Computed values

At the r2SCAN+rVV10 level, the reaction N-H* + N-B(NH2)2* → (N)2B(NH2)* + NH3 (condensation; following N-H* + BCl3 → N-BCl2* + HCl and then N-BCl2* + NH3 → N-BCl(NH2)* + HCl and then N-BCl(NH2)* + NH3 → N-B(NH2)2* + HCl; the grafted B is bonded to one NH of the surface) on β-phase Si$_3$N$_4$(0001) at coverages of 6.0 NH$_2$ nm⁻² and 6.0 NH nm⁻² (1.50 nm² supercell) (remark: the saddle covers only part of the step) shows a change in the cell's outward dipole (at the transition state, from the surface before the step) of 0.26 e Å.